Within PET-OMAD-S (machine-learned potential), La3GeS2 in C2/m (Immm order) is found to have a mean atomic volume of 26.5 A^3/atom.
Within PBEsol, Na₂InBiI₆ in R3, No. 146 (+1% biaxial strain in the (0001) plane, other dimensions held) is found to have an orientationally averaged effective hole mass (harmonic average) of 0.378 m_e, an elastic strain energy of 0.603 meV per atom and an average in-plane normal stress (+ tensile, − compressive) of 0.283 GPa.